At the PBEsol on r²SCAN geometries level, the point defect Zr$_{Pt}$ in platinum dialuminide in Fm$\bar{3}$m (remark: not checked against measurements) shows a solution energy of Zr relative to bulk Zr and bulk Pt of 4.30 eV.

According to optB86b-vdW on r²SCAN geometries, the point defect Ge$_{C}$ in dimolybdenum carbide in Pbcn (chemical-potential range limited by precipitation of the pure elements or by vacancies forming spontaneously, without other compounds as competing phases) (remark: not checked against measurements) has a dissolution energy of Ge from bulk Ge (Mo-rich) of 3.72 eV and a dissolution energy of Ge from bulk Ge (C-rich) of 4.28 eV.

According to r²SCAN+rVV10, one N2 molecule in boron-doped amorphous silica (4 B per 15 Si, Si$_{30}$B$_8$O$_{72}$ supercell) (most favorable site in one cell, center to nearest glass atom 3.16 Å before insertion, shortest contact after insertion 3.08 Å for N–O) (remark: not checked against measurements; the glass is a bond-switching model) has an E(host + dissolved gas) − E(host) − E(free gas) of -0.32 eV and a solution-energy zero-point correction ΔE$_{ZPE}$ of 0.03 eV.

At the RPBE on r²SCAN geometries level, an extra Zr atom in amorphous ZrB2 (relaxed from the largest voids, mean over sites) (remark: not checked against measurements; a learned potential made the glass; the glass settled further at some sites) shows a solution energy with bulk zirconium as the reference state of 0.57 eV.

At the r²SCAN+rVV10 on rescaled r²SCAN geometries level, O at a vacancy trap on the P sublattice of molybdenum phosphide in P$\bar{6}$m2 (O coordinated by 3 Mo, vacancy formation energy included, O referenced to O$_2$ gas and removed P to elemental P) (remark: not checked against measurements) shows an energy of solution ΔE$_{sol}$ (ZPE not included) of 0.68 eV and an impurity solution energy after r2SCAN zero-point correction of 0.71 eV.

At the optB86b-vdW on r²SCAN geometries level, the point defect Ni$_{i}$ in niobium mononitride in P$\bar{6}$m2 (remark: not checked against measurements) shows an E$_{sol}$(Ni) vs. bulk Ni of 5.78 eV.

At the r²SCAN level, the point defect Be$_{Si}$ in rhodium silicide in Pnma (chemical-potential range limited by precipitation of the pure elements or by vacancies forming spontaneously, without other compounds as competing phases) (remark: not checked against measurements) shows a dissolution energy of Be from bulk Be (Rh-rich) of -0.53 eV and a dissolution energy of Be from bulk Be (Si-rich) of 1.16 eV.

According to PBEsol on r²SCAN geometries, an extra K atom in amorphous SnO2 (charge +1, Fermi level at mid-gap, mean over cells' lowest sites) (remark: not checked against measurements; a learned potential made the glass) has a solution energy with bulk potassium as the reference state of -2.93 eV and an insertion energy relative to an isolated K atom of -3.85 eV.

At the r²SCAN+rVV10 on r²SCAN geometries level, interstitial Ir in a-SiOₓ with stoichiometry parameter x = 1.75 (q = -1, midgap Fermi level, mean over the most stable site in each supercell) (remark: not checked against measurements; the glass is a bond-switching model) shows a solution energy with bulk iridium as the reference state of 2.73 eV and an insertion energy relative to an isolated Ir atom of -4.85 eV.

At the PBEsol on r²SCAN geometries level, the point defect Fe$_{Ta}$ in tantalum mononitride in P$\bar{6}$2m (most favorable crystallographically distinct site) (remark: not checked against measurements; may not be converged with the cell's size) shows a solution energy of Fe relative to bulk Fe and bulk Ta of 2.54 eV.

According to RPBE on r²SCAN geometries, the point defect Cu$_{Al}$ in IrAl in Pm$\bar{3}$m (remark: not checked against measurements; may not be converged with the cell's size) has a solution energy of Cu relative to bulk Cu and bulk Al of 1.14 eV.

According to optB86b-vdW on r²SCAN geometries, the point defect Pd$_{Ta}$ in tantalum disilicide in P6$_2$22 (remark: not checked against measurements) has a solution energy of Pd relative to bulk Pd and bulk Ta of 1.84 eV.

According to RPBE on r²SCAN geometries, the point defect Au$_{Zr}$ in zirconium diboride in P6/mmm (chemical-potential range limited by precipitation of the pure elements or by vacancies forming spontaneously, without other compounds as competing phases) (remark: not checked against measurements; may not be converged with the cell's size) has a dissolution energy of Au from bulk Au (Zr-rich) of 6.37 eV and a dissolution energy of Au from bulk Au (B-rich) of 3.38 eV.

According to HSE06 on r²SCAN geometries, an extra nickel atom in compacted amorphous SiO$_2$ (q = +2, midgap Fermi level, mean over the most stable site in each supercell) (remark: not checked against measurements; the glass is a bond-switching model) has an insertion energy relative to an isolated Ni atom of -1.04 eV.

At the RPBE on r²SCAN geometries level, an excess Zr atom in non-crystalline Ru$_{72}$B$_{28}$ (inserted into the largest voids, then relaxed, average over sites) (remark: not checked against measurements; a learned potential made the glass) shows a solution energy with bulk zirconium as the reference state of -0.81 eV.

At the r²SCAN level, the point defect Br$_{i}$ in hafnium mononitride in Fm$\bar{3}$m (most stable, Br replaces an N atom and kicks it out, 4 N and 6 Hf around Br, host N displaced off lattice sites, μ_Br from HBr decomposing to give off H$_2$) (remark: not checked against measurements; the small cell strains the interstitial, raising its energy) shows an energy of solution ΔE$_{sol}$ (ZPE not included) of 10.59 eV and a heat of solution with zero-point correction of 10.61 eV.

At the DD-PBE0 on r²SCAN geometries level, an extra Ir atom in amorphous MgAl2O4 (charge +3, Fermi level at mid-gap, mean over cells' lowest sites) (remark: not checked against measurements; a learned potential made the glass) shows an insertion energy relative to an isolated Ir atom of -1.88 eV.

According to r²SCAN+rVV10 on rescaled r²SCAN geometries, S at a vacancy trap on the Mo sublattice of trimolybdenum silicide in Pm$\bar{3}$n (S neighboring 6 Mo and 3 Si, vacancy creation included, reference states: S$_2$(g) for added S, elemental molybdenum for removed Mo) (remark: not checked against measurements) has an energy of solution ΔE$_{sol}$ (ZPE not included) of 1.37 eV and an impurity solution energy after r2SCAN zero-point correction of 1.40 eV.

At the PBEsol on r²SCAN geometries level, the point defect Rh$_{Nb}$ in niobium monocarbide in Fm$\bar{3}$m (remark: not checked against measurements; the ideal crystal is unstable in this method) shows a solution energy of Rh relative to bulk Rh and bulk Nb of 3.68 eV.

According to PBEsol on r²SCAN geometries, the point defect Be$_{C}$ in Ti$_2$CN in I4$_1$/amd (alloy with an ordered atomic arrangement) (remark: not checked against measurements) has a heat of solution of beryllium (references: bulk Be, diamond-phase carbon) of 3.02 eV.

At the RPBE on r²SCAN geometries level, K on Si's site in Ti5Si3 in P63/mcm (remark: not checked against measurements) shows a solution energy of K relative to bulk K and bulk Si of 8.11 eV.

According to PBEsol on r²SCAN geometries, the point defect Be$_{Ta}$ in tantalum hemicarbide in P$\bar{3}$m1 (chemical-potential range limited by precipitation of the pure elements or by vacancies forming spontaneously, without other compounds as competing phases) (remark: not checked against measurements) has a dissolution energy of Be from bulk Be (Ta-rich) of 3.39 eV and a dissolution energy of Be from bulk Be (C-rich) of 2.39 eV.

At the PBEsol on r²SCAN geometries level, the point defect La$_{Ni}$ in nickel disilicide in Fm$\bar{3}$m (chemical-potential range limited by precipitation of the pure elements or by vacancies forming spontaneously, without other compounds as competing phases) (remark: not checked against measurements) shows a dissolution energy of La from bulk La (Ni-rich) of 5.49 eV and a dissolution energy of La from bulk La (Si-rich) of 4.13 eV.

According to RPBE on r²SCAN geometries, Ge on Ru's site in RuTi in Pm-3m (rich limits set by the pure elements or spontaneous vacancies, ignoring other compounds) (remark: not checked against measurements) has a dissolution energy of Ge from bulk Ge (Ru-rich) of 1.18 eV and a dissolution energy of Ge from bulk Ge (Ti-rich) of -0.30 eV.